Calculated properties

orthorhombic Cu2NiSc [Pmmn]; DFT-r2SCAN; average energy of a set of vacancies: 1.27 eV
SrTh2BiSb2 [P-3m1]; r2SCAN+rVV10; average energy of a set of vacancies: 2.35 eV